Q: What does PBE give for Na2AgSn (P6_3/mmc, #194) (ε_[0001] = +0.75%, uniaxial)?
A: The unit-cell edge length a is 4.857 Å, the c lattice constant is 10.50 Å, the crystallographic density Dx is 4.220 g/cm³, the mean nearest-neighbor separation is 3.051 Å, the shortest center-to-vertex distance in the Sn coordination polyhedron is 2.804 Å and the distance from tin to the furthest atom in its first coordination sphere is 2.804 Å.

Task: estimate the PBE result for RuAg2 (Fm-3m, #225).
Answer: ΔHf 1.05 eV atom⁻¹